Compound; Space group; Method; V/N [Å³ per atom]
In₂GaAs₃; Cc; DFT-PBEsol; 26.3